Calculated properties

r²SCAN gives SnInAgS4 [I-4, No. 82] (remark: without LO-TO splitting) a highest Γ-point phonon frequency of 345 cm-1.